Simulation summary

1. monoclinic InVO4 [C2/m], Ge substituting for O (site 4 of 5), 1 in 16: r2SCAN meta-GGA total magnetization of the cell 2 μB